First-principles data

When a freestanding sheet of monoclinic PdVTe₄ (Cm) (N = 2 layers) is calculated with rVV10 (remark: doubtful), the work function is 4.8 eV.